Computed values

r²SCAN gives Mg3Zn2Ga4 [C2/m] a NN Zn–Ga separation of 2.48 Å, a NN Mg–Ga separation of 2.85 Å and a NN Mg–Zn separation of 2.89 Å.

r²SCAN gives Ti3Ga2Al [C2/c] a NN Ti–Al separation of 2.66 Å and a NN Ti–Ga separation of 2.69 Å.

r²SCAN predicts that MnSb [Pmma] has a NN Mn–Sb separation of 2.67 Å and a minimum Mn–Mn interatomic distance of 2.73 Å.

r²SCAN+rVV10 gives LiBaCeSe3 [Cmcm] a NN Li–Se separation of 2.52 Å, a NN Ce–Se separation of 2.94 Å and a NN Ba–Se separation of 3.27 Å.